First-principles data

Task: estimate the DFT (r2SCAN) result for hexagonal Tc3Pt (P6_3/mmc, #194).
Answer: density 14.14 g/cc, E_hull (compound itself excluded from the hull) -200 meV atom⁻¹, cohesive energy 6.41 eV/atom and DOS(E_F) 0.35 per eV per atom